Simulation summary

Task: estimate the DFT-r2SCAN result for indium replacing cobalt in cobalt silicide CoSi2 (Fm-3m, #225).
Answer: net Bader charge of indium -0.17 e, In site moment, m(In) 0 μB, relaxation volume ΔV_rel 18.6 Å3 and closest In-Si contact 2.60 angstrom

Q: What does DFT-r2SCAN give for indium replacing nitrogen in niobium nitride NbN (P-6m2, #187)?
A: The net Bader charge of indium is -0.50 e, the In site moment, m(In) is 0 μB, the relaxation volume ΔV_rel is 19.7 Å3, the closest In-Nb contact is 2.44 angstrom and the closest In-N contact is 2.95 angstrom.

Q: What does r2SCAN on r2SCAN+rVV10 geometries give for an In atom (in CH4InO; bonded to O and C, and to 2 O of the surface) of the adsorbed product of the step O-InMe2* + H2O → O-InMe(OH)* + CH4 (earlier: InMe3 binds at O-H and loses Me as CH4) on hydroxylated rutile SnO2(110) with 4.7 terminal and 4.7 bridging OH per nm² (coverage 0.78 per nm²) (remark: the product may have lower forms)?
A: The ground-state partial charge on In from Bader analysis is 1.63 e, the Bader charge on core-ionised In, counting the hole's positive charge is 2.06 e and the Bader electron gain ΔN of the adsorbate in response to core ionization (overestimates the transferred charge) is 0.27.

Task: estimate the DFT-r2SCAN result for indium replacing aluminum in titanium aluminum carbide Ti2AlC (P63/mmc, #194).
Answer: net Bader charge of indium -1.07 e, In site moment, m(In) 0 μB, relaxation volume ΔV_rel 4.7 Å3, closest In-Ti contact 2.91 angstrom and closest In-Al contact 3.11 angstrom

Q: What does DFT-r2SCAN give for vacancy-mediated indium diffusion in Ti3SiC2 (P63/mmc, #194) (on Si's site, paired with a vacancy of Si)?
A: The Bader charge on In in the most stable configuration is -0.63 e, the magnetic moment of the indium atom in the minimum-energy configuration is 0 μB, the relaxation volume in the lowest-energy state is 8.2 Å3, the shortest In-Ti distance in the lowest-energy state is 2.77 angstrom and the shortest In-Si distance in the lowest-energy state is 3.04 angstrom.

Task: estimate the DFT-r2SCAN result for indium interstitial in amorphous La2O3 (charge +1, mean over cells' lowest sites) (remark: a learned potential made the glass).
Answer: Q_B(In) 0.66 e and total magnetic moment 0.0 μB

Task: estimate the DFT-r2SCAN result for indium interstitial in amorphous Ta4N (relaxed from the largest voids, mean over sites) (remark: a learned potential made the glass).
Answer: Bader charge of In at its equilibrium site -0.70 e, atoms-in-molecules (AIM) volume of In at its stable site 20.1 Å3, magnetic moment of In at rest 0 μB and d_NN of In at its relaxed site 2.69 angstrom

Q: What does DFT-r2SCAN give for interstitial indium diffusion in tantalum nitride Ta5N6 (P63/mcm, #193)?
A: The Bader charge on In in the most stable configuration is 1.79 e, the magnetic moment of the indium atom in the minimum-energy configuration is 0 μB, the relaxation volume in the lowest-energy state is 12.8 Å3 and the shortest In-N distance in the lowest-energy state is 2.14 angstrom.